Calculated properties

Si(100)-(2×1), with one H on each dimer atom, etch step (*O)(*Si)(*SiH)SiH + HCl(g) → (*Si)(*SiH)SiHCl + *OH (HCl breaking the Si-O back bond; O inserted in one of its back bonds), 1.18 nm² cell by HSE06-D3(BJ)//r2SCAN+rVV10 (remark: r2SCAN+rVV10 missed its lab check on barriers) → ΔE‡ relative to the adsorbed reactants 1.02 eV, transition-state energy relative to the separated reactants 0.68 eV, backward barrier 0.22 eV, overall energy barrier (largest rise from any state to a later one) 1.02 eV
bilayer-stepped 4H-SiC(0001), otherwise H-saturated, reaction SiH2(g) → SiH2* (addition to dangling bonds; the Si atom bridges the two sites) at two neighbouring atoms of a step's edge (bare C and bare C), 2.62 nm² cell by rev-vdW-DF2//r2SCAN+rVV10 (remark: r2SCAN+rVV10 missed its lab check on barriers; a lower path may exist; a spin crossing wasn't calculated) → forward reaction barrier from the adsorbed state 0.02 eV, reverse activation barrier E<sub>a</sub>(rev) 0.42 eV
bare anatase TiO2(101), etch step *TiF + HF(g) → *TiF-F + H (on 1 O) (HF splitting its H-F bond; once the site has reacted with 1 HF), 1.16 nm² cell by RPBE//r2SCAN+rVV10 (remark: not checked against measurements) → intrinsic barrier from the adsorbed state 0.62 eV, transition-state energy relative to the separated reactants 0.40 eV, barrier height for the reverse reaction 0.04 eV
amorphous SiO<sub>2</sub> with 4.1 OH/nm², reaction C4H12NSi* + NH3 → C4H14N2Si + H* at a full inhibitor layer of bis(dimethylamino)dimethylsilane (bound by SiMe2(NMe2)2 + H* → SiC4H12N* + C2H7N; 2.1 per nm²), 1.45 nm² cell by rev-vdW-DF2//r2SCAN+rVV10 (remark: r2SCAN+rVV10 missed its lab check on layers' densities and losses; one patch of a glass that a learned potential made; the slab has a lower form) → transition-state energy relative to the adsorbed state 1.02 eV, transition-state energy relative to the separated reactants 0.71 eV, adsorbed-product state energy with respect to the isolated reactants 0.12 eV, net reaction energy with reactants and products at infinite separation 1.14 eV, gaseous product desorption energy 1.02 eV
pristine (100) surface of TiN, reaction PhSH → SH* + C6H5* (PhSH = benzenethiol), 1.16 nm² cell by rev-vdW-DF2//r2SCAN+rVV10 (remark: r2SCAN+rVV10 missed its lab check on barriers) → transition-state energy relative to the adsorbed state 0.79 eV, transition-state energy relative to the separated reactants -0.24 eV
α-AlF<sub>3</sub>(01-12), six-coordinated site, ligand transfer F* + Hhfac → hfac* + HF, which hands hfac to a top Al atom (originally bonded to 6 F), 1.92 nm² cell by HSE06-D3(BJ)//r2SCAN+rVV10 (remark: r2SCAN+rVV10 missed its lab check on barriers) → intrinsic barrier from the adsorbed state 1.58 eV, transition-state energy relative to the separated reactants 0.00 eV, barrier for the reverse step, starting from the adsorbed products 1.83 eV
amorphous Si<sub>42</sub>C<sub>10</sub>O<sub>64</sub> cell representing H-free SiOC with 9 at.% C, reaction Si-O + NH3 → Si-NH2 + H-O of one molecule with one Si-O bond, at the bond with the lowest transition state found by rev-vdW-DF2 on r2SCAN+rVV10 geometries (remark: barely checked against measurements; the glass is a bond-switching model; probably about 0.2 eV too low, to judge by coupled cluster on molecules; includes the molecule's move from another atom, where it may react more easily) → activation energy relative to the molecule's lowest-energy state next to the bond 0.87 eV
W native oxide, modeled as a-WO<sub>3</sub> with 4.1 OH/nm², reaction O-H* + Ru(EtCp)(NC4H4) → O-Ru(EtCp)* + pyrrole (Ru(EtCp)(NC4H4) = (ethylcyclopentadienyl)(pyrrolyl)ruthenium), 1.46 nm² cell by optB88-vdW//r2SCAN+rVV10 (remark: r2SCAN+rVV10 missed its lab check on barriers; one patch of a glass that a learned potential made) → transition-state energy relative to the adsorbed state 0.40 eV, transition-state energy relative to the separated reactants -1.22 eV